Calculated properties

Q: What does r2SCAN+rVV10 give for (cyclopentadienyl)tris(dimethylamido)hafnium adsorbed on a full inhibitor layer of butylamine (bound by BuNH2 → C4H10N* + ½ H2; 2.5 per nm²), less one molecule per cell, on clean Ru(0001) (A = 1.57 nm² per cell)?
A: The shortest distance from the molecule's C to the surface's Ru is 2.15 Å, the height of the precursor Hf atom above the topmost heavy atom of the undisturbed layer is -0.1 Å and the adsorbate net charge from Bader analysis is -0.41 e.